{"formula": "thermal AB-cycle ALD of CoSi2 (A = Co(CH2CHCH2)(CO)3, B = SiH2Cl2) on Si-terminated CoSi2(111)", "case": "doses: 10 Pa for 2 s then 100 Pa for 10 s, with 5 s purges", "xc": "a mean-field microkinetic model on r²SCAN+rVV10//rev-vdW-DF2 (worse than guessing on published processes)", "remark": "this model missed its lab check; growth from the precursor alone may be false; the model has no sink for the precursor's carbon, so any that stays limits growth; saturation is unsure, as dense layers rebuild the surface; no growth of CoSi2, with solid C favoured; that may be false, as this functional puts deposition too far uphill; not yet steady", "net Co GPC at 100 °C [atoms/nm²]": 0.031, "net Si GPC at 100 °C [atoms/nm²]": 0.031, "net Co GPC at 200 °C [atoms/nm²]": 0.11, "net Si GPC at 200 °C [atoms/nm²]": 0.00}